DFT results

NaMnCl3 (space group R-3) was studied in r²SCANh, where its largest spin moment on one atom equals 4.555 μB. Within HSE06, a (010)-oriented LiLa$_2$ReO$_6$ surface (space group #14) (8.5 Å film) (remark: doubtful: differences from other cells or methods may come from unequal k-meshes, smearings or other settings) is found to have a largest spin moment on one atom of 1.078 μB. Within HSE12s, Fe$_2$Te (space group #164) is found to have a largest spin moment on one atom of 3.246 μB. a (010)-oriented SrNiF$_4$ surface (space group #36) (14.3 Å film) was studied in LDA (remark: not the ground state), where its largest spin moment on one atom equals 1.670 μB. A 2D form of VSnPtS$_6$ (space group #8) (1 layer) was studied in r²SCAN+D3(BJ), where its largest spin moment on one atom equals 1.223 μB. Al$_{14}$GeP$_{10}$Sb$_5$ (space group #5) was studied in r2SCAN, where its largest spin moment on one atom equals 0.135 μB. Na$_2$FeBr$_4$ (space group #65) was studied in PBEsol+U, where its largest spin moment on one atom equals 3.705 μB. Within HISS, K$_2$PuCl$_6$ (space group #12) is found to have a largest spin moment on one atom of 3.889 μB.